crystal; space group; functional; result
LaGa2Al6; P4/mmm; r²SCAN; "quadrupole coupling size (Ga) 8.33 MHz; highest NQR line (Ga) 4.16 MHz"
orthorhombic La3Pt; Pnma; r²SCAN; "interband ε2 (3 eV) 6.6; interband ε2 (5 eV) 6.0"
tetragonal Co2NiSi2; P4/mbm; HSE; calculated band gap 0.00 eV
triclinic Ge2Lu2O7; P-1; r²SCAN; mean electron mass 0.40 m_e